When the band of the umbrella of CH3 bonded to O (3 modes per cell) at the reacting site before the step O-Hf(OMe)3* + H2S → O-Hf(OMe)2(SH)* + MeOH (earlier: Hf(OMe)4 monomer binds at O-H and loses OMe as MeOH) on α-cristobalite SiO2(101) with 4.9 single silanols per nm² (1.6 nm² cell) is calculated with PBEsol (remark: such values missed their lab check in r2SCAN+rVV10), the harmonic wavenumber (intensity-weighted mean) is 1407 cm-1.

When the band of the bend of OH bonded to Ge (one mode per cell) at the reacting site after the step H2O(g) → OH* + H* (at neighbouring atoms of two dimers in one row (bare Ge and bare Ge)) on clean, 2×1-reconstructed (001) face of silicon (in-plane cell area of 2.4 nm²) is calculated with rev-vdW-DF2 (remark: the product may have lower forms), the harmonic wavenumber is 887 cm-1.

We ran PBEsol on the band of the bend of OH bonded to two Hf (the 3rd highest in wavenumber of 5 such; one mode per cell) at the reacting site after the step O-H* + (O)2HfCl2* → (O)3HfCl* + HCl (earlier: HfCl4 binds at O-H and loses Cl as HCl, then the grafted group loses Cl as HCl to another O-H; one surface proton had also moved) on hydroxylated m-HfO2(001) with 7.6 bridging OH/nm² (in-plane cell area of 1.1 nm²) (remark: such values missed their lab check in r2SCAN+rVV10; the product may have lower forms) and found that its harmonic wavenumber is 983 cm-1.